Calculated properties

Q: What does GGA-PBE give for GeS2Sn (Pmn21, orthorhombic)?
A: The mean electron effective mass is 0.36 m_e.

Q: What does MACE-MPA-0 (machine-learned potential) give for Sr2TiNbO6 (I4/m)?
A: The lowest optical phonon at the zone centre (negative if imaginary) is -28.36 cm⁻¹.